Crystal  Space group  System  Method  Result
MgMnTe₂  #115  -  LDA  largest local spin magnetic moment μ_spin 4.492 μB
CdMnTi2O6  R3  +3.6% shear strain between [11-20] and [0001]  PBE  largest local spin magnetic moment μ_spin 3.987 μB; elastic strain energy 1.732 meV per atom; shearing stress 1.331 GPa